Task: estimate the vdW-DF-cx result for CsCl-type ScAl.
Answer: formation enthalpy -0.47 eV per atom

Q: What does HSE06+D3 give for ZnB12O14(OH)10 (P2_1/c, no. 14)?
A: The formation enthalpy is -2.04 eV per atom.